Computed values

1. LaPtPdIn(11-20) slab in R3m, #160, 9.2-Å-thick slab: rev-vdW-DF2 (remark: doubtful: it includes the strain energy of another functional's geometry) surface energy 1.22 J/m2